r²SCAN run on Mg₂PbCl₆ (space group P3̄1m, trigonal) finished: bulk modulus B = 39 GPa
r²SCAN run on orthorhombic antiperovskite Sr₃SiO, +2.4% biaxial (001) strain at constant perpendicular cell length finished: electron effective mass m* = 0.22 m0